First-principles data

- wurtzite AlN(0001) film sandwiched between Co-terminated CoSi2(001) electrodes under short-circuit conditions, 8 cation monolayers, fluorite-structured CoSi2 epitaxially strained to the film, atomically sharp interfaces, single domain: r2SCAN+rVV10 (remark: not checked against measurements; an electrode reconstructed) out-of-plane polarization in the film's middle as a share of the bulk's 97 %